First-principles data

SevenNet-l3i5 (machine-learned potential) run on PdCo₃SiGe₃(010) surface (Cm, No. 8), 8.9 Å thick layer (remark: doubtful: the cell's symmetry or starting geometry may have kept it from a lower structure) finished: surface energy = 1.20 J/m2